Computed values

Compound & Space group & System & Method & Remark & Result \\
\hline
Li4TaNb3O12 & R3 & self-trapped electron & r²SCAN & - & self-trapping energy 0.44 eV; energy level below the conduction band minimum 1.14 eV; strain energy of the distorted lattice 0.70 eV \\
Li2MgSi & P-43m & small electron polaron & r²SCAN & no self-trapped carrier was found & self-trapping energy 0.00 eV \\
Bi2WO4(TeO3)2 & C2/c & small electron polaron & r²SCAN+rVV10 & - & self-trapping energy 0.42 eV; energy level below the conduction band minimum 1.27 eV; strain energy of the distorted lattice 0.85 eV \\
Ba2(BO3)Br & P-3m1 & self-trapped electron & r²SCAN & no self-trapped carrier was found & self-trapping energy 0.00 eV \\